Compound	Space group	Functional	Remark	ω$_{max}$(Γ) [1/cm]
MnCu$_{8}$	I4/mmm	r2SCAN meta-GGA	not the ground state; without LO-TO splitting	243